Compound & Case & Theory & Remark & Impurity segregation energy with respect to the substitutional position in bulk Mo (negative = attractive) [eV] \\
\hline
La-doped Σ3 (112)[1-10] symmetric tilt grain boundary in bcc Mo & solute swapped for a Mo atom 1.4 Å from the plane of the boundary, one per 0.73 nm² of boundary area & r2SCAN & this method missed its lab check & -0.53 \\